| Crystal | Case | Functional | Remark | Nuclear quadrupole coupling constant C_Q of ¹⁷O [MHz] |
|---|---|---|---|---|
| amorphous InGaZnO4 (cooled at 270 K/ps) | O atom (bonded to 2 In, 1 Ga and 1 Zn at 1.94 to 2.36 Å), defect-free, quenched sample 5 | r2SCAN with semicore states | such values missed their lab check; a learned potential made the glass | 1.57 |